We ran PBE on the (110) facet of ordered PbSe₀.₅Te₀.₅ (No. 26) (12.7 Å slab) (remark: doubtful: it includes the strain energy of another functional's geometry) and found that its specific surface energy is 0.07 J/m². When a two-dimensional structure of BiSbSeTe₂ (No. 12) (thickness 1 layer) is calculated with LDA, the heat of formation is -0.19 eV per atom. When the (110) facet of ordered PbS₀.₅Se₀.₅ (No. 123) (12.0 Å slab) is calculated with r2SCAN, the ionization energy is 4.61 eV. When Y₃Sc₄N₇ (No. 160) is calculated with r2SCAN, the heat of formation is -2.04 eV per atom. We ran HSE06@PBE on the (010) facet of Na₂LiN₃O₆ (No. 44) (10.3 Å slab) and found that its conduction band minimum below the vacuum level is 2.13 eV. We ran PBE+D3(BJ) on Ta₂W₂Se₇Te (No. 1) and found that its density of states N(E) averaged over approximately EF ± 0.4 eV is 0.504 states/eV per atom. We ran PBEsol on ZnSiSb2 (R3m) and found that its heat of formation is 0.12 eV per atom. When the O_N defect (site 3 of 4) in GeSi₂N₄ (No. 11) (1 of 16 replaced) is calculated with PBEsol, the unit-cell parameter a is 7.832 angstrom, the b-axis lattice constant is 2.959 angstrom, the unit-cell edge length c is 7.829 angstrom, the average distance from the impurity site to the 3 nearest atoms is 1.884 angstrom and the relative change in mean atomic volume is 2.035 %.